Calculated properties

Within rev-vdW-DF2//r²SCAN+rVV10, the etch step F(g) → F (on the site's own Ge), with the surface's Si-Si and Ge-F parted, and Si-F formed (the first reaction of F• near the Ge-Si back bond of (*Si)GeF3; once the site has reacted with 2 F2; Ge in place of the reacting Si atom) on Si(100)-(2×1):F with one F on each dimer atom (cell area 1.18 nm²) (remark: not checked against measurements) is found to have a reaction energy from the separated reactants to the product of -3.75 eV. the first transition state in the aqueous cleavage of the Si-N bond of Si(OSiH3)(NH2)2-NHSiH3 (a cluster model of silicon oxynitride) by H2PO4⁻ (3 further explicit waters, etchant at 1 mol/L, associative path; at this point: Si-O forms) was studied in ωB97M-V/SMD//B3LYP-D4, where its Wiberg bond index of the Si–N bond to the leaving group equals 0.81, its IAO partial charge of the central Si equals 1.81 e, its partial charge on the leaving nitrogen from intrinsic atomic orbital analysis equals -1.19 e and its WBI of the forming Si–O bond equals 0.10. Within DFT (r2SCAN), N diffusion along the coincidence interface of Ru(0001) with TiN(001) (domain-matched at 16:11 surface unit cells, 4.3° twist, TiN carrying strains of 3.1% and -0.2%) (remark: this method missed its lab check; an idealized interface) is found to have an interstitial N E_m ∥ [2-1-10] of 1.47 eV and an interstitial N E_m ∥ [01-10] of 1.47 eV. Within RPBE on rescaled r²SCAN geometries, Cl bound to the Ti vacancy in RuTi (Pm-3m) (remark: not checked against measurements) is found to have a base-10 logarithm of the number of vacancies per host atom needed to bind half of the chlorine atoms at 100 °C of -52.6, a base-10 logarithm of the number of vacancies per host atom needed to bind half of the chlorine atoms at 400 °C of -29.9 and a base-10 logarithm of the number of vacancies per host atom needed to bind half of the chlorine atoms at 800 °C of -19.3. cleavage of the AlH2–dmap bond of adsorbed AlH2(dmap) on the Al-terminated (10-11) surface of Ni2Al3 (dmap: 1-dimethylamino-2-propoxide) was studied in RPBE//rev-vdW-DF2 (remark: this method puts whole depositions too far uphill), where its reaction energy at infinite separation of the adsorbed species equals 0.21 eV. an Ni atom dissolved interstitially in amorphous As2Se3 (q = +1, average of the lowest-energy sites of the cells) was studied in DFT (r2SCAN) (remark: this method missed its lab check; a learned potential made the glass; the guest binds to a flaw of the glass in some cells), where its nearest-neighbour distance from Ni equals 2.33 Å. An O atom (neighbours In at 2.01 Å (which has 5 O), In at 2.08 Å (5 O), In at 2.09 Å (6 O)) in indium zinc oxide (amorphous, 5 In per 1 Zn) (defect-free quenched configuration #1, spectral broadening 1 eV, measured ZnO peak used as the energy calibration standard) was studied in LAK with a full core hole on r²SCAN geometries (remark: not checked against measurements; a learned potential made the glass), where its σ_peak (O K-edge absorption, 1st of 3 peaks) equals 1.05 Mb, its O K-edge absorption cross section at the 2nd of 3 peaks equals 0.84 Mb and its O K-edge absorption cross section at the 3rd of 3 peaks equals 0.46 Mb. Rhenium atoms randomly occupying titanium lattice sites in titanium disilicide (Fddd) (Ti-site fraction 9%, overall site fraction 2.9/100, no phonons, direction-averaged) was studied in r²SCAN + Kubo-Greenwood on PBEsol geometries, where its ρ_0 equals 42.5 μΩ·cm and its ρ_res/c (c = defect concentration) equals 15 μΩ cm per % of sites. Within DFT (r2SCAN), Ni substituting for Al at an a-type threading edge dislocation (TED) in aluminum nitride (P6_3mc) (Burgers vector 1/3⟨11-20⟩, line along [0001], glide plane (1-100), core structure: 4 ring, one defect per 10.0 Å of line) is found to have a nearest-neighbor distance of Ni in bulk, q = -1 of 2.00 Å, a Löwdin charge of Ni in the bulk, charge state -1 of 1.26 e and a Hirshfeld magnetic moment of Ni in the bulk in charge state -1 of 1.59 μ_B. the Si dangling bond with one Ge, one O and one Si neighbour near the interface of HfO2/SiO2 on (001)-oriented Si0.5Ge0.5 strained to Si (0.7 Å into the Si0.5Ge0.5 from interface 1, the upper (001) face of Si0.5Ge0.5 against SiO2, total charge +1, reaction: Si-H + H in a bond of the channel → bare Si + H2) was studied in HISS (remark: one path at one site in one model; the same calculation in HSE06 missed its lab check), where its energy barrier from the initial state to the transition state equals 0.96 eV, its reverse barrier equals 0.78 eV and its ΔE = E_final − E_initial equals 0.18 eV. Within PBEsol on HSE06 geometries, the F_O–F_O pair in rutile titanium dioxide (charge 0, spin 1, about C2 symmetry, nucleus: O with 3 Ti at 1.87 to 2.03 Å, 2.03 Å from the atom with the most spin, mean of 2 alike) (remark: the sign means little, as η is near 1) is found to have a quadrupolar coupling constant χ of oxygen-17 of 0.93 MHz. Within hybrid DFT (HSE06), the Lu_Hf–Lu_Hf pair in monoclinic hafnium oxide (P2_1/c) (spin magnetic moments of 0 and 1 μB in charge states 0 and -1, respectively, metastable in charge state -1) (remark: one charge is never the lowest (negative U); the carrier changes its orbital on the way; one vibration describes it poorly; from an extrapolated curve; such barriers missed their lab check, and real ones can be far lower) is found to have a height of the crossing point above the initial-state minimum in the configuration coordinate diagram, electron capture at q = 0 of 0.02 eV and a nonradiative electron capture barrier in the Marcus approximation, charge state 0 before capture of 0.04 eV. Within r²SCAN ΔSCF, an In atom (neighbours O at 2.12, 2.17, 2.20, 2.23 and 2.48 Å; H at 1.83 Å; nearest metal In at 3.23 Å; 1.83 Å from the defect) at interstitial H (charge -1; as H on metal; nearest metals In at 1.8 Å, In at 2.0 Å, In at 3.0 Å, In at 3.4 Å and Ga at 3.5 Å) in indium gallium oxide (amorphous, 2 In per 1 Ga) (remark: not checked against measurements; a learned potential made the glass; usually not the lowest form at this charge; includes a lasting rearrangement of the glass; without the cell's charged background, about 0.2 eV higher per unit of positive charge) is found to have a core-electron binding energy shift ΔCEBE of In 3d from the In mean in the defect-free film of 0.15 eV. Fe on Ga's site next to Zr on Ga's site in β-Ga2O3 (C2/m) (charge +1, spin 5/2, on the Ga site with 6 O at a mean 2.00 Å and the Ga site with 6 O at a mean 2.00 Å, about C1 symmetry, nucleus: Zr with 6 O at 2.01 to 2.17 Å, part of the defect, 3.13 Å from the atom with the most spin) was studied in PBEsol on HSE06 geometries (remark: not checked against measurements), where its quadrupolar coupling constant of ⁹¹Zr equals -29.8 MHz. Within PBEsol ΔSCF on HSE06 geometries, an N atom (bonded to 3 Si at 1.66 to 1.73 Å; 2.3 Å from the defect's centre; 3.9 Å into the amorphous Si3N4 from the interface at the N face (000-1) of Al0.25Ga0.75N) at an N vacancy (charge -1; 4.0 Å into the amorphous Si3N4 from the interface at the N face (000-1) of Al0.25Ga0.75N) in a stack of slab of Al0.25Ga0.75N with Si3N4-covered polar faces (remark: atoms' shifts narrowly missed their lab check; one small model of the interface; a bond of the stack has broken) is found to have a N 1s core-level shift relative to the same atom in the defect-free structure of -0.54 eV, an initial-state contribution to the N 1s core-level shift relative to the same atom without the defect of -0.40 eV and a N 1s chemical shift due to final-state effects, relative to the same atom in the defect-free system of -0.14 eV. Within RPBE//r²SCAN+rVV10, the etch step (*Si)SiH3 + *Ge-H → *Si-*Ge + SiH4(g) (SiH4 leaving, with a neighbour's H; once the site has reacted with 2 H2) on hydrogen-passivated Si0.5Ge0.5(100)-2×1 surface with a single H bonded to every dimer atom (Si site with initial bond lengths Si–H 1.48, 1.49, 1.49 Å and Si–Si 2.35 Å, 2.35 Å bond cleaved, 1.22 nm² cell) (remark: r2SCAN+rVV10 missed its lab check on desorption; may include the relief of strain in an etched pit; one random arrangement of the alloy) is found to have a reaction energy (products separated) of 1.00 eV. AlH3Cl_ads + Cu_ads → AlH2Cl_ads + CuH_ads on the θ-CuAl2(101) surface terminated by both Al and Cu was studied in r²SCAN+rVV10//rev-vdW-DF2 (remark: the same calculation in rev-vdW-DF2 missed its lab check; the saddle is only one stage's, and another may be higher; DFT didn't follow the whole path), where its reaction barrier referenced to the separately adsorbed reactants equals 0.37 eV. Sr_Al in zinc-blende aluminum phosphide (μ_i = μ_i(pure element) for every species) was studied in hybrid DFT (HSE06) (remark: not converged with the cell's size; not checked against measurements), where its E_form at the VBM (q = +1) equals 1.85 eV. The reaction Zn (adatom) + Ga (top layer) → Zn (top layer) + Ga (adatom) (incorporation of an adatom) on bare GaP(110) (simulation cell of area 1.25 nm²) was studied in RPBE//r²SCAN+rVV10 (remark: not checked against measurements), where its incorporation energy, negative if favourable equals -0.22 eV. the reaction NH3* + O* → NH2* + OH* on Ir(111) precovered with 6.8 CN per nm² (A = 1.03 nm²) was studied in harmonic transition-state theory on rev-vdW-DF2 (remark: this method missed its lab check on clean surfaces' barriers; the layer rearranges into a higher form than its reference, and a lower one may exist; the search may have missed a lower arrangement of the layer), where its log10 of the site-normalized forward rate constant in s⁻¹ at unit coverages, 200 °C equals -0.6, its log10 of the site-normalized forward rate constant in s⁻¹ at unit coverages, 300 °C equals 1.9, its log10 of the site-normalized forward rate constant in s⁻¹ at unit coverages, 400 °C equals 3.7 and its common logarithm of the rate constant of the back reaction in s⁻¹ per site, at 300 °C and unit coverages equals 9.3. Within binary-encounter-Bethe (BEB) theory on G0W0 levels//ωB97X-D3(BJ), gaseous MoOI2 (name: diiodooxomolybdenum) (remark: not checked against measurements) is found to have an electron-impact TICS at 10 eV of 0.122 Å², an electron-impact TICS at 12 eV of 1.63 Å², an electron-impact TICS at 15 eV of 4.66 Å², an electron-impact TICS at 20 eV of 8.87 Å², an electron-impact TICS at 30 eV of 13.8 Å² and an electron-impact TICS at 50 eV of 16.8 Å². A Zn atom (bonded to 4 O; 3.21 Å from the defect) at an O vacancy holding two H (charge 0; as two H on metals; the missing O was bonded to 1 Ga and 3 Zn; nearest metals Zn at 2.0 Å, Ga at 2.2 Å, Zn at 2.3 Å, Zn at 2.3 Å and Ga at 3.3 Å) in gallium zinc oxide (amorphous, 1 Ga per 2 Zn) was studied in DFT (r2SCAN) (remark: not checked against measurements; a learned potential made the glass; with the core hole its sign may differ), where its initial-state ΔBE(Zn 1s) vs. the Zn mean in the defect-free film equals 0.50 eV and its initial-state Zn 1s core-level binding energy shift relative to the same atom in the defect-free structure equals 0.16 eV. one additional Cl atom incorporated in an amorphous TaC matrix (averaged over supercells, no ZPE correction) was studied in PBEsol on rescaled r²SCAN geometries (remark: not checked against measurements; the glass itself settled at a site, which makes this unsure; a cell of the glass isn't fully settled; a most stable site has a host atom moved to another place, and a lower one may have been missed; a site's energy may be too low, if the glass itself settled; a learned potential made the glass), where its dissolution energy per atom from gaseous Cl2 at the most stable site equals -0.79 eV. An O atom (bonded to 1 Ga and 2 Zn; 3.37 Å from the defect) at interstitial H (charge +1; as a hydroxyl; nearest metals Ga at 2.3 Å, Ga at 2.4 Å, Ga at 2.6 Å, Zn at 2.6 Å and Zn at 3.0 Å) in gallium zinc oxide (amorphous, 2 Ga per 1 Zn) was studied in LAK on r²SCAN geometries (remark: such values missed their lab check; a learned potential made the glass), where its C_Q (e²qQ/h) of ¹⁷O equals 4.15 MHz.